First-principles data

compound	space group	system	functional	remark	work function φ [eV]
V2WCr3	Cmmm	(100) surface, 4.1 Å film	rMS-RPBEl	-	4.51
GdPdTl	P-62m	(10-10) surface, 20.0 Å film	HSE06	-	3.37
Ti₂Nb₃N₅(100) surface	C2/m	10.2 Å film	HSE06	-	3.12
SrMgPtGa₂(100) surface	Imm2	8.7 Å film	LDA	-	3.79
Mg₂Rh(110) surface	I4/mmm	6.7 Å film	r2SCAN+rVV10	doubtful	4.12
RhNiCuGa	-	(110) surface slab, about 8 Å thick	LDA	doubtful	5.21
ZrTiAg(110) surface	I4mm	8.7 Å film	v2-sregTM	-	3.88
ZrNi₂Sn(110) surface	Fm3̄m	6.6 Å film	BEEF-vdW	-	4.29
Sr₃Al₂Ge₄(110) surface	C2/m	15.8 Å film	BEEF-vdW	doubtful: the differences between the cells may be largely numerical noise or rounding	3.27
Ti₃TaSn₂(101̄0) surface	P3̄m1	8.1 Å film	vdW-DF-C09	-	4.00
HfZrTa2Si2	-	(100) film, about 8 Å thick	HSE06	-	4.19
Ni₂AgIn₂(112̄0) surface	P3̄m1	8.6 Å film	PBEsol	-	4.53
CoCuAl₂(110) surface	Fm3̄m	6.1 Å film	PBEsol	-	4.73
AuAl(101) surface	P4/nmm	8.8 Å film	PBEsol	-	4.34
Ti2Ge	I4/mmm	(001) surface, 21.4 Å film	HISS	-	3.68
ordered ZrZnGa₀.₅Al₀.₅	-	(112̄0) surface slab, about 8 Å thick, with In for the outermost Al	PBEsol	-	4.54